First-principles data

r²SCANh gives Ba3WO6 [Fm-3m] a magnetization M of 0.0 μ_B/atom.